HSE06 predicts that a thin (100)-oriented layer of Mg2Ag2In (≈8-Å-thick layer with the outermost Ag substituted by Cu, indices in the ordered crystal's lattice basis) has a work function of 3.76 eV.

LDA predicts that the (10-10) surface of BaPt3 in R-3m, No. 166 (7.9 Å slab) (remark: doubtful) has a N(E) within ~0.2 eV of EF of 0.832 states/eV per atom.

r2SCAN predicts that the (1 1 0) surface of CoPt2Cu in P4/mmm, No. 123 (7.6 Å slab) has a mean distance to the closest neighbouring atom of 2.605 Å, a film thickness measured between the outermost atomic centers of 5.783 Å and a min. internuclear distance of 2.589 Å.

rev-vdW-DF2 gives Ta4NbMo3 in Pmmm a N(E) within ~0.4 eV of EF of 0.934 states/eV per atom.